{"compound": "α-quartz SiO2", "space_group": "P3221", "system": "C_O–Al_Si pair, charge +3, atom: O with 1 C at 1.12 Å, part of the defect", "method": "r2SCAN ΔSCF", "remark": "such values missed their lab check", "initial-state part of the O 1s shift (relative to the perfect crystal) [eV]": 6.93}
{"compound": "(0001)-oriented hexagonal La2O3 with a hydroxylated surface carrying 10.0 OH sites per nm²", "system": "surface O atom (bonded to H and 3 La; 0.3 Å below the surface's top heavy atom; one of 10 alike)", "method": "r2SCAN ΔSCF on r2SCAN+rVV10 geometries", "remark": "its lab check passed, but had no case like this; one of several forms of this termination; the surface is metastable, as it has a lower form; the substrate's O line converged slowly", "initial-state part of the O 1s shift (relative to the substrate's own line) [eV]": 1.10}
{"compound": "hydroxylated α-Al2O3(0001), with 15.3 bridging OH per nm²", "system": "O atom (in C2H6AlO3; bonded to C and O; accepting an H bond from O) of the adsorbed product of the step O-AlMe2* + O3 → O-AlMe(CH2-OOOH)* (earlier: AlMe3 monomer binds at O-H and loses Me as CH4), coverage 0.73 per nm²", "method": "r2SCAN ΔSCF on r2SCAN+rVV10 geometries", "remark": "not checked against measurements; the product may have lower forms", "initial-state part of the O 1s shift (relative to O bonded to O in gaseous O3) [eV]": -2.28}
{"compound": "m-HfO2", "system": "O_i–O_i pair, charge +2, atom: O with 2 O at 1.47 to 1.51 Å and 2 Hf at 2.29 to 2.54 Å, part of the defect", "method": "r2SCAN ΔSCF", "remark": "such values missed their lab check", "initial-state part of the O 1s shift (relative to the mean over O's sites in the perfect crystal) [eV]": 5.90}
{"compound": "bare Si(100) slab with p(2×2) dimer buckling", "system": "O atom (bonded to C) of intact adsorbed COS, areal coverage of 0.85 per square nanometer", "method": "r2SCAN ΔSCF on r2SCAN+rVV10 geometries", "remark": "not checked against measurements; partly dissociated, with a bond stretched by over 18%", "initial-state part of the O 1s shift (relative to O bonded to C in gaseous COS) [eV]": -1.47}